{"compound": "Ba5Pd2Au5", "space_group": "C2/m", "method": "r²SCAN", "orbital-resolved DOS at EF for Ba 5d (eV⁻¹ per Ba atom)": 0.67, "orbital-resolved DOS at EF for Pd 4d (eV⁻¹ per Pd atom)": 0.15, "orbital-resolved DOS at EF for Au 5d (eV⁻¹ per Au atom)": 0.051}